{"compound": "clean W(110)", "system": "one impact of a neutral 50 eV Ar atom, θ = 30°, impact parameters 0.55 Å to the topmost W and 0.63 Å to W at 2.1 Å below the top, T = 0 K, depth z positive into the slab from the highest host atom, z < 0 above it", "method": "r²SCAN molecular dynamics", "remark": "one trajectory, not a mean", "distance of the incident particle from the nearest target atom 0.8 fs into the simulation [Å]": 4.31, "distance of the incident particle from the nearest target atom 5 fs into the simulation [Å]": 3.88, "distance of the incident particle from the nearest target atom 9.2 fs into the simulation [Å]": 3.35, "distance of the incident particle from the nearest target atom 13.4 fs into the simulation [Å]": 2.71, "distance of the incident particle from the nearest target atom 17.6 fs into the simulation [Å]": 2.08, "distance of the incident particle from the nearest target atom 22.2 fs into the simulation [Å]": 1.50}
{"compound": "bare MgO(100)", "system": "one impact of a neutral 35 eV Ar atom, incident along the normal, aimed at a point 0.1 Å from the middle of the widest gap between the top atoms, on a line that passes 1.40 Å from O at the top and 1.45 Å from Mg at the top, slab at 0 K, depths below the host's highest atom, negative above it", "method": "r²SCAN molecular dynamics", "remark": "one trajectory, not a mean", "distance of the incident particle from the nearest target atom 1 fs into the simulation [Å]": 4.02, "distance of the incident particle from the nearest target atom 6 fs into the simulation [Å]": 3.42, "distance of the incident particle from the nearest target atom 11 fs into the simulation [Å]": 2.84, "distance of the incident particle from the nearest target atom 16 fs into the simulation [Å]": 2.31, "distance of the incident particle from the nearest target atom 21.4 fs into the simulation [Å]": 1.91, "distance of the incident particle from the nearest target atom 25.1 fs into the simulation [Å]": 1.75}
{"compound": "β-Si3N4(0001) with 6.0 F and 6.0 NH per nm²", "system": "one impact of a neutral 25 eV Ar atom, incident along the normal, aimed at a point 0.1 Å from the highest Si atom, on a line that passes 0.93 Å from F 1.1 Å above the top and 0.10 Å from Si 0.1 Å below the top, slab at 0 K, depths below the host's highest atom, negative above it", "method": "r²SCAN molecular dynamics", "remark": "one trajectory, not a mean", "distance of the incident particle from the nearest target atom 42.8 fs into the simulation [Å]": 1.98, "distance of the incident particle from the nearest target atom 66.8 fs into the simulation [Å]": 2.28, "distance of the incident particle from the nearest target atom 84.8 fs into the simulation [Å]": 2.81, "distance of the incident particle from the nearest target atom 101.3 fs into the simulation [Å]": 2.83, "distance of the incident particle from the nearest target atom 117.8 fs into the simulation [Å]": 3.28, "distance of the incident particle from the nearest target atom 134.3 fs into the simulation [Å]": 3.62}
{"compound": "Si(111), with one Cl on each top Si atom", "system": "one impact of a neutral 25 eV Ar atom, incident along the normal, on a line that passes 1.72 Å from Cl 2.1 Å above the top and 1.72 Å from Si at the top, slab at 0 K, depths below the host's highest atom, negative above it", "method": "r²SCAN molecular dynamics", "remark": "one trajectory, not a mean", "distance of the incident particle from the nearest target atom 210.6 fs into the simulation [Å]": 3.94}
{"compound": "fluorinated monoclinic HfO2(-111), with 18.3 F per nm²", "system": "one impact of a neutral 25 eV Cl atom, incident along the normal, aimed at a point 0.1 Å from the highest Hf atom, on a line that passes 0.54 Å from F 1.8 Å above the top and 0.10 Å from Hf at the top, slab at 0 K, depths below the host's highest atom, negative above it", "method": "r²SCAN molecular dynamics", "remark": "one trajectory, not a mean", "distance of the incident particle from the nearest target atom 0.8 fs into the simulation [Å]": 3.21, "distance of the incident particle from the nearest target atom 6.2 fs into the simulation [Å]": 2.59, "distance of the incident particle from the nearest target atom 11.6 fs into the simulation [Å]": 1.97, "distance of the incident particle from the nearest target atom 17.3 fs into the simulation [Å]": 1.45, "distance of the incident particle from the nearest target atom 21.1 fs into the simulation [Å]": 1.32, "distance of the incident particle from the nearest target atom 25.4 fs into the simulation [Å]": 1.51}
{"compound": "clean Mo(110)", "system": "one impact of a neutral 50 eV Ar atom, 75° off-normal incidence, aimed along a line 1.83 Å from one top-layer Mo atom and 1.43 Å from another, substrate temperature 0 K, depths relative to the highest substrate atom, negative above it", "method": "r²SCAN molecular dynamics", "remark": "one trajectory, not a mean", "distance of the incident particle from the nearest target atom 153.8 fs into the simulation [Å]": 4.59}
{"compound": "bare amorphous Al2O3", "system": "one impact of a neutral 50 eV Ar atom, 0° off-normal, 0 K slab, initial line of flight 0.83 Å from O (z = 1.5 Å) and 1.21 Å from Al (z = 1.9 Å), depth z positive into the slab from the outermost host atom", "method": "r²SCAN molecular dynamics", "remark": "one trajectory, not a mean; a learned potential made the glass", "distance of the incident particle from the nearest target atom 26.5 fs into the simulation [Å]": 1.77, "distance of the incident particle from the nearest target atom 36.1 fs into the simulation [Å]": 2.01, "distance of the incident particle from the nearest target atom 70.1 fs into the simulation [Å]": 2.28, "distance of the incident particle from the nearest target atom 113.7 fs into the simulation [Å]": 2.55, "distance of the incident particle from the nearest target atom 217.4 fs into the simulation [Å]": 2.34, "distance of the incident particle from the nearest target atom 298.7 fs into the simulation [Å]": 2.62}